First-principles data

[r2SCAN meta-GGA] cubic sodium copper telluride (NaCuTe) (F-43m, cubic): mass density = 5.48 g cm⁻³, formation energy ΔEcp relative to the most competing phases = 107 meV per atom, cohesive energy per atom = 2.92 eV atom⁻¹